Calculated properties

- SiO₂(101) surface (α-cristobalite) bearing 4.9 OH/nm² as single silanols, reaction O-Hf(NEtMe)3* + NH3 → O-Hf(NH2)(NEtMe)2* + HNEtMe (co-reactant's ligand exchange; following O-H* + Hf(NEtMe)4 → O-Hf(NEtMe)3* + HNEtMe; the grafted Hf is bonded to one O and one OH of the surface), periodic surface cell, 1.63 nm²: r²SCAN+rVV10 (remark: other bonds change too) ZPE shift of the forward reaction barrier, from the adsorbed state -0.06 eV, zero-point vibrational contribution to the energy of the activated complex, relative to the separated reactants 0.03 eV, ΔZPE of reaction (separated reactants → separated products) 0.20 eV